Calculated properties

crystal & symmetry & system & functional & remark & electron-phonon resistivity at 300 K [uOhm cm] & experiment \\
\hline
TiWSi & I4mm & - & DFT (r2SCAN) & - & 32.2 & - \\
TaV2 & I4/mmm & - & DFT (r2SCAN) & - & 36.7 & - \\
Ag2Cu3 & C2/m & - & DFT (r2SCAN) & - & 2.3 & - \\
BaPdNiSi & R3m & - & DFT (r2SCAN) & - & 18.8 & - \\
Si5C & Imm2 & under 6 GPa pressure & DFT (PBEsol) & doubtful & 53.3 & - \\
MoGaSb & I4mm & using the MoAlSb cell parameters & DFT (PBEsol) & doubtful & 38.0 & - \\
ZrRhPtIn & I-4m2 & - & DFT (PBEsol) & doubtful & 29.7 & - \\
SrMgRh2Ge2 & P-3m1 & using the CaMgRh2Ge2 cell parameters & DFT (r2SCAN) & - & 17.7 & - \\
Ru7Rh2 & P-31m & - & DFT (r2SCAN) & - & 14.5 & - \\
HfMo3 & P4/mmm & - & DFT (r2SCAN) & - & 6.9 & - \\
BaPtP2 & P2/m & - & DFT (r2SCAN) & doubtful & 64.7 & - \\
Ru3CuAl4 & P4/mmm & - & DFT (r2SCAN) & - & 10.2 & - \\
Rh7Pt & Fm-3m & - & DFT (r2SCAN) & - & 6.0 & - \\
Ti5Al & Cmmm & - & DFT (r2SCAN) & doubtful & 99.1 & - \\
Mo5RuAgAl & Pmm2 & - & DFT (PBEsol) & - & 54.6 & - \\
Pt7Ag & Fm-3m & - & DFT (r2SCAN) & - & 11.6 & - \\
HfMo2Si6 & C222 & - & DFT (r2SCAN) & doubtful & 67.1 & - \\
NbZrTa2Si2 & Fmm2 & - & DFT (r2SCAN) & - & 34.2 & - \\
IrNi & R-3m & - & DFT (r2SCAN) & - & 9.9 & - \\
NaPt3B & P6/mmm & - & DFT (PBEsol) & - & 7.8 & - \\
YRuP & P-62m & - & DFT (PBEsol) & doubtful & 23.3 & - \\
alpha-Ti & P63/mmc & -2.4% uniaxial strain along [1-100], other dimensions held & DFT (PBEsol) & - & 48.2 & unstrained Ti (P63/mmc): resistivity = 42 μΩ cm (bulk) \\
Ni2CuAl & P4/mmm & - & DFT (r2SCAN) & - & 8.7 & - \\
MoVC2 & P63/mmc & - & DFT (PBEsol) & - & 40.9 & - \\